With HSE06+D3(BJ), we obtain for Sc3TeS2 in P-3m1 a calculated energy band gap of 0.00 eV.

With DD-PBE0, we obtain for sulfurous anhydride (SO2) in Aea2 a calculated energy band gap of 6.27 eV.